Li5NI2 [Immm]
functional: GGA-PBEsol
lowest optical phonon at the zone centre (negative if imaginary): 60.54 cm⁻¹
mean electronic relative permittivity: 4.357
mean lattice thermal conductivity at 300 K: 2.413 W/(m K)
mean lattice thermal conductivity at 300 K with a single isotope of each element: 2.423 W/(m K)
long-wavelength refractive index (mean over directions): 2.087